Simulation summary

formula & space group & case & theory & remark & static ε$_{r}$ \\
\hline
YScAu2O6 & P2/m & - & DFT (r2SCAN) & doubtful & 20 \\
Cd$_{2}$ZrO$_{4}$ & Pbam & at the lattice parameters of Ca$_{2}$ZrO$_{4}$ & DFT (PBEsol) & - & 28 \\
CaTe & P6$_{3}$/mmc & relaxed at 1.5 GPa from wurtzite & DFT (PBEsol) & - & 8 \\
NaAgC$_{2}$N$_{2}$ & R-3m & - & DFT (r2SCAN) & - & 5 \\
LuInS$_{2}$ & P6$_{3}$/mmc & - & DFT (PBEsol) & - & 35 \\
Al$_{2}$GeSe & I-42d & +3% (001) biaxial strain, out-of-plane dimension fixed & DFT (PBEsol) & doubtful & 15 \\
AgGaSiSe4 & I-4 & on the lattice of AgInSiSe4 & DFT (r2SCAN) & - & 10 \\
CaS$_{2}$ & I4/mcm & - & DFT (PBEsol) & - & 11 \\